DFT results

[ωB97M-V//r2SCAN+rVV10] clean Al-adatom AlN(000-1)-(2×2) surface, neutral Y atom on Al's site, periodic surface cell, 1.00 nm² (remark: r2SCAN+rVV10 missed its lab check): segregation energy from the sixth atomic layer to an adatom's place (negative if favourable) = -3.20 eV, segregation energy from the sixth atomic layer to the second atomic layer (negative if favourable) = -2.62 eV, segregation energy from the sixth atomic layer to the fourth atomic layer (negative if favourable) = -0.06 eV
[r2SCAN+rVV10] H-covered AlN(0001)-2×2 with N adatoms, neutral Sb atom on N's site, slab area 1.00 nm² per cell (remark: this method missed its lab check; includes a rearrangement of the surface): segregation energy from the sixth atomic layer to an adatom's place (negative if favourable) = -7.86 eV, segregation energy from the sixth atomic layer to the second atomic layer (negative if favourable) = -7.91 eV, segregation energy from the sixth atomic layer to the fourth atomic layer (negative if favourable) = -0.74 eV
[HSE06-D3(BJ)//r2SCAN+rVV10] clean Si(111) 2×2 surface with Si adatoms, neutral Pb atom on Si's site, periodic surface cell, 1.54 nm² (remark: r2SCAN+rVV10 missed its lab check): segregation energy from the sixth atomic layer to an adatom's place (negative if favourable) = -1.79 eV, segregation energy from the sixth atomic layer to the top atomic layer (a site that bears an adatom) (negative if favourable) = -0.90 eV, segregation energy from the sixth atomic layer to the top atomic layer (a threefold site) (negative if favourable) = -1.20 eV, segregation energy from the sixth atomic layer to the second atomic layer (negative if favourable) = -0.47 eV, segregation energy from the sixth atomic layer to the third atomic layer (negative if favourable) = -0.24 eV